{"formula": "BaCaCl4", "sg": "Pmc21", "xc": "r²SCAN+rVV10", "magnetic moment [μB per atom]": 0.00}